Simulation summary

AlIr (R-3m), (11-20) surface, 8.4 Å film by DFT-LDA (remark: doubtful) → density of states N(E) averaged over approximately EF ± 0.2 eV 0.614 states/eV per atom